Simulation summary

## GePbSnTe4, 2D form
DFT (PBEsol) results
a: 4.189 Å
⟨dNN⟩: 2.938 Å
thickness excluding van der Waals radii: 11.07 Å
shortest Ge–neighbor distance in the first coordination shell: 2.852 Å
largest Ge–ligand distance in the first coordination shell: 3.031 Å

## L10 FeNi, +2% biaxial strain in the (110) plane
DFT (PBEsol) results
a: 2.460 Å
unit-cell parameter c: 3.605 Å
mass per unit volume: 8.731 g cm⁻³
⟨dNN⟩: 2.460 Å
shortest Ni–neighbor distance in the first coordination shell: 2.460 Å
largest Ni–ligand distance in the first coordination shell: 2.533 Å
measured: unstrained FeNi (tetrataenite, P4/mmm): density 8.275 g/cm³ (calculated from cell); unstrained FeNi (tetrataenite, tetraauricupride type, P4/mmm): a = 2.533, c = 3.582 Å (primitive tetragonal cell, Z=1)

## Ba3O8SmV2 (space group Amm2, orthorhombic)
PBE+U results
a: 5.651 Å
cell length b: 5.640 Å
unit-cell parameter c: 13.11 Å

## ordered WGe0.5Si1.5 (space group Amm2, orthorhombic), +1% uniaxial strain along [100]
DFT (PBE) results
a: 4.653 Å
cell length b: 4.607 Å
unit-cell parameter c: 7.957 Å
mass per unit volume: 10.21 g cm⁻³
⟨dNN⟩: 2.625 Å
shortest W–neighbor distance in the first coordination shell: 2.626 Å

## B2PAs (space group P-4m2)
r2SCAN meta-GGA results
a: 3.292 Å
unit-cell parameter c: 4.662 Å
mass per unit volume: 4.190 g cm⁻³
⟨dNN⟩: 2.000 Å

## Mn9SmSn4 (space group I4/mcm, tetragonal)
DFT (PBE) results
a: 8.622 Å
unit-cell parameter c: 12.48 Å

## Al2O3 (space group R-3, rhombohedral)
DFT (PBEsol) results
a: 4.816 Å
unit-cell parameter c: 13.44 Å
mass per unit volume: 3.763 g cm⁻³
⟨dNN⟩: 1.854 Å
shortest O–neighbor distance in the first coordination shell: 1.837 Å
largest O–ligand distance in the first coordination shell: 2.011 Å
measured: Al2O3 (phase not stated): density 3.9 g/cm³ (alumina)

## CoGe2NiTi2 (space group Pmn2_1, orthorhombic), +1.2% biaxial strain in the (001) plane
DFT (PBE) results
a: 3.811 Å
cell length b: 6.330 Å
unit-cell parameter c: 7.039 Å
mass per unit volume: 7.015 g cm⁻³
⟨dNN⟩: 2.460 Å
shortest Co–neighbor distance in the first coordination shell: 2.370 Å

## LaLi4Rb (space group P6/mmm, hexagonal)
DFT (PBEsol) results
a: 5.222 Å
unit-cell parameter c: 8.857 Å
mass per unit volume: 2.002 g cm⁻³
⟨dNN⟩: 3.270 Å
shortest La–neighbor distance in the first coordination shell: 3.392 Å
largest La–ligand distance in the first coordination shell: 3.392 Å

## RbLuAsI (space group R3m), at 1 GPa
DFT (PBEsol) results
a: 4.221 Å
unit-cell parameter c: 24.75 Å
mass per unit volume: 6.029 g cm⁻³
⟨dNN⟩: 2.992 Å
shortest Lu–neighbor distance in the first coordination shell: 2.711 Å
largest Lu–ligand distance in the first coordination shell: 2.711 Å

## In2GaAlO6 (space group P-6m2), at 3 GPa
DFT (PBE) results
a: 3.311 Å
unit-cell parameter c: 12.05 Å
mass per unit volume: 6.128 g cm⁻³
⟨dNN⟩: 1.973 Å
shortest O–neighbor distance in the first coordination shell: 1.877 Å
largest O–ligand distance in the first coordination shell: 2.196 Å

## Ba4Bi8CuFe2 (space group I-42m, tetragonal)
DFT (PBE) results
a: 6.601 Å
unit-cell parameter c: 23.16 Å

## AlGa2O6Sc (space group P-6m2, hexagonal)
r2SCAN meta-GGA results
a: 3.201 Å
unit-cell parameter c: 11.89 Å
mass per unit volume: 4.838 g cm⁻³
⟨dNN⟩: 1.949 Å

## N5Sc3Y2 (space group R-3m, rhombohedral), -4.5% biaxial strain in the (0001) plane
DFT (PBE) results
a: 3.160 Å
unit-cell parameter c: 41.33 Å
mass per unit volume: 5.333 g cm⁻³
⟨dNN⟩: 2.277 Å
shortest N–neighbor distance in the first coordination shell: 2.245 Å
largest N–ligand distance in the first coordination shell: 2.350 Å

## CuO6SbZr2 (space group P4/mmm, tetragonal)
DFT (PBE) results
a: 4.073 Å
unit-cell parameter c: 8.342 Å
mass per unit volume: 5.563 g cm⁻³
⟨dNN⟩: 2.212 Å

## In2N7Sc4Y (space group R3m, rhombohedral), -2% biaxial strain in the (11-20) plane
DFT (PBEsol) results
a: 3.217 Å
unit-cell parameter c: 53.88 Å
mass per unit volume: 6.056 g cm⁻³
⟨dNN⟩: 2.228 Å
shortest Y–neighbor distance in the first coordination shell: 2.307 Å
largest Y–ligand distance in the first coordination shell: 2.349 Å

## ordered SnZr0.5Ti0.5O3 (space group Pmm2, orthorhombic)
r2SCAN meta-GGA results
a: 3.958 Å
cell length b: 7.847 Å
unit-cell parameter c: 4.441 Å
mass per unit volume: 5.689 g cm⁻³
⟨dNN⟩: 1.997 Å
shortest O–neighbor distance in the first coordination shell: 1.724 Å

## Al3Ru2Ti3 (space group Pmm2, orthorhombic), +1.6% uniaxial strain along [100]
DFT (PBE) results
a: 3.227 Å
cell length b: 4.324 Å
unit-cell parameter c: 8.666 Å
mass per unit volume: 5.859 g cm⁻³
⟨dNN⟩: 2.629 Å
shortest Al–neighbor distance in the first coordination shell: 2.553 Å

## 15R-CSi
DFT (PBE) results
a: 3.095 Å
unit-cell parameter c: 37.97 Å
mass per unit volume: 3.171 g cm⁻³
⟨dNN⟩: 1.895 Å
measured: a = 3.08, c = 37.801 Å (15R), density 3.21 g/cm³ (15R)

## BrGeI2Rb (space group Cm, monoclinic), +3.6% uniaxial strain along [001]
DFT (PBEsol) results
a: 8.487 Å
cell length b: 8.231 Å
unit-cell parameter c: 5.743 Å
mass per unit volume: 4.087 g cm⁻³
⟨dNN⟩: 2.858 Å
shortest Rb–neighbor distance in the first coordination shell: 3.679 Å

## Ge2SiN4 (space group Cc)
DFT (PBE) results
a: 6.787 Å
cell length b: 9.526 Å
unit-cell parameter c: 5.835 Å
mass per unit volume: 4.957 g cm⁻³
⟨dNN⟩: 1.794 Å
β (conventional cell): 125.4 °

## ordered Sn1.5Ge0.5SiN4 (space group Pm, monoclinic), -1.6% biaxial strain in the (010) plane
DFT (PBE) results
a: 8.232 Å
cell length b: 3.229 Å
unit-cell parameter c: 8.296 Å
mass per unit volume: 5.167 g cm⁻³
⟨dNN⟩: 1.836 Å
shortest Si–neighbor distance in the first coordination shell: 1.716 Å

## CoNiRuSi6 (space group P3m1, trigonal), +1% biaxial strain in the (0001) plane
DFT (PBEsol) results
a: 3.842 Å
unit-cell parameter c: 9.518 Å
mass per unit volume: 5.285 g cm⁻³
⟨dNN⟩: 2.320 Å
shortest Si–neighbor distance in the first coordination shell: 2.257 Å
largest Si–ligand distance in the first coordination shell: 2.919 Å

## MoSi6W2 (space group C222, orthorhombic), -0.75% uniaxial strain along [100]
DFT (PBEsol) results
a: 4.545 Å
cell length b: 7.947 Å
unit-cell parameter c: 6.612 Å
mass per unit volume: 8.791 g cm⁻³
⟨dNN⟩: 2.558 Å
shortest Mo–neighbor distance in the first coordination shell: 2.565 Å